{"formula": "Hg₂Zn₂SeTe₃ (112̄0) surface", "sg": "P3m1", "case": "10.9 Å thick", "xc": "HSE06", "EA [eV]": 4.06}
{"formula": "In₂Al₃P₃As₂ (010) surface", "sg": "Cm", "case": "8.1 Å thick", "xc": "r2SCAN+D3(BJ)", "EA [eV]": 4.04}
{"formula": "CdAlSbSe (112̄0) surface", "sg": "R3m", "case": "10.8 Å thick", "xc": "mBEEF", "EA [eV]": 3.96}
{"formula": "InSe", "case": "freestanding sheet", "xc": "PBE0@PBE", "EA [eV]": 3.86}
{"formula": "UO₂Br", "sg": "Cmcm", "case": "freestanding sheet, number of layers: 1", "xc": "HSE06+D3(BJ)", "EA [eV]": 5.38}
{"formula": "Hg₂SSe (110) surface", "sg": "I4̄2d", "case": "12.7 Å thick", "xc": "TASK", "EA [eV]": 4.61}
{"formula": "Y₅SbBi₄ (100) surface", "sg": "Immm", "case": "4.4 Å thick", "xc": "HSE06", "EA [eV]": 3.48}
{"formula": "NaLiTe", "sg": "Pnma", "case": "(010) surface, 6.8 Å film", "xc": "r²SCAN", "EA [eV]": 2.35}
{"formula": "Pb₄SnSeTe₄ (112̄0) surface", "sg": "R3̄m", "case": "9.0 Å thick", "xc": "LDA", "EA [eV]": 4.13}
{"formula": "ZrSnSe₄", "sg": "P2/c", "case": "freestanding sheet, number of layers: 1", "xc": "LDA", "EA [eV]": 5.70}
{"formula": "Ba₂SrSeO₆ (110) surface", "sg": "Fm3̄m", "case": "11.8 Å thick", "xc": "r2SCAN+SOC", "EA [eV]": 2.37}
{"formula": "Sc₂SiS (112̄0) surface", "sg": "R3̄m", "case": "3.7 Å thick", "xc": "PBEsol", "EA [eV]": 4.09}
{"formula": "KCNS", "sg": "Pbcm", "case": "(010) surface, 13.1 Å film", "xc": "PBEsol", "EA [eV]": 1.92}
{"formula": "InSnSe₃", "case": "freestanding sheet", "xc": "LDA", "EA [eV]": 5.18}
{"formula": "BaBi₂F₁₂", "sg": "P1̄", "case": "freestanding sheet, 2L", "xc": "r2SCAN+D3(BJ)", "EA [eV]": 7.52}
{"formula": "BiAlO₃ (100) surface", "sg": "Pnma", "case": "5.4 Å thick", "xc": "BEEF-vdW", "EA [eV]": 2.46}